1. Ge, S(Ge)-Al(Ge) pair, in its lowest form at each charge: HSE06 lowest eigenvalue of the elastic dipole tensor in charge state +1, with the Fermi level at the VBM (positive for lattice expansion) -0.3 eV, middle eigenvalue of the elastic dipole tensor, charge state +1, EF at the valence band maximum (positive for lattice expansion) 1.5 eV, highest principal component of the elastic dipole tensor, P_max (charge state +1, Fermi level at the valence band maximum, positive for expansion of the host) 1.5 eV